Calculated properties

The recoil ejection of Al from the surface of pristine Al(100) after an uptake of 0.8 F atoms nm⁻² (outward normal kick of 4.996 eV, Al site with 8 Al-Al and 1 Al-F bonds to the surface, 1.16 Å down from the uppermost atom, 1.27 nm² surface cell at 0 K, one trajectory) was studied in r²SCAN molecular dynamics, where its force pulling the Al back (at 9 fs) equals 2.34 eV/Å, its force pulling the Al back (at 19.08 fs) equals 1.01 eV/Å, its force pulling the Al back (at 29.83 fs) equals 0.77 eV/Å, its force pulling the Al back (at 41.45 fs) equals 0.83 eV/Å, its force pulling the Al back (at 51.93 fs) equals 0.95 eV/Å and its force pulling the Al back (at 65.77 fs) equals 0.97 eV/Å.